Simulation summary

Al2Mg3N4 in C2/c, no. 15, neutral antisite aluminum on the magnesium sublattice (6-fold site), cell size N_atoms = 36
functional: DFT-PBE
mean outward shift of the defect site's first shell of neighbours: -0.044 Å
largest shift of a host atom: 0.172 Å

Hf4CN3 in Pm-3m, no. 221, tantalum atom occupying a hafnium lattice site (next to 2 C and 4 N), substituted fraction x = 1/16
functional: DFT-r2SCAN
density of states within about 0.4 eV of the Fermi level: 0.269 states/eV per atom

zinc-blende Si0.5Ge0.5
functional: DFT-PBE
calculated band gap: 0.61 eV
measured: Si0.5Ge0.5 (alloy, amorphous): optical gap = 1.45 eV (film, hydrogenated a-Si,Ge:H, about 50 at.% Ge, glow discharge, Tauc plot)

NiPtGeSi(100) in Pmn2_1, no. 31, 10.7 Å slab
functional: DFT-r2SCAN
surface energy: 1.58 J/m²